Q: What does r²SCAN give for Sn4SrBa (P2/m, #10)?
A: The reflectivity at 450 nm is 52 %, the reflectivity at 550 nm is 50 %, the reflectivity at 633 nm is 49 % and the reflectivity at 650 nm is 49 %.

Q: What does r²SCAN give for Hf6RhAl2 (P-62m)?
A: The average QTAIM charge of Hf is 0.84 e, the average QTAIM charge of Rh is -2.36 e and the average QTAIM charge of Al is -1.33 e.

Q: What does r2SCAN+rVV10 give for BaPt2Sb2 (C2/m)?
A: The imaginary part of the dielectric constant due to interband transitions at 3 eV is 9.7 and the imaginary part of the dielectric constant due to interband transitions at 5 eV is 7.8.

Q: What does r2SCAN+rVV10 give for C7H6O4 (P-1)?
A: The formation energy per atom is -0.5 eV/atom.

Q: What does r2SCAN+U give for La2CuPtO6 (P21/c)?
A: The Curie transition temperature is 24 K, the magnetic transition temperature (MFA) is 29 K, the Curie–Weiss θ is 29 K, the width of the magnon spectrum is 24 meV, the spin-wave stiffness constant D is 111 meV Å² and the exchange stiffness A is 0.35 pJ/m.

Task: estimate the r²SCAN result for AlCo4Ge3 (R3, #146).
Answer: saturation magnetization 0.36 T and spin polarisation at the Fermi level 98 %

Q: What does r2SCAN shifted to the HSE06 gap give for CdMgLi2As2 (P-4m2, #115)?
A: The ordinary-ray index of refraction at a wavelength of 589 nm is 3.28 and the n_c(589 nm) is 3.32.

Q: What does r²SCAN give for CoNi4Al5 (P4/mmm)?
A: The site-resolved magnetic moment (Co) is 0.72 Bohr magnetons.

Q: What does r²SCAN give for monazite-type AmPO4?
A: The site-resolved magnetic moment (Am) is 5.54 Bohr magnetons.

Q: What does r²SCAN give for NdMo6S8 (R-3)?
A: The formation energy per atom is -1.1 eV/atom.

Task: estimate the r²SCAN result for Al9Fe3Y (C2/m, #12).
Answer: second-order elastic constant C46 -5.5 GPa

Task: estimate the r²SCAN result for BaAg6Se4 (P-6m2).
Answer: absorptance averaged over the solar spectrum in the opaque limit 69 %, T_vis of a 10 nm film 50 %, hyperbolic bandwidth 0.00 eV and avg. Im ε_inter for λ from 800 to 2500 nm 5.3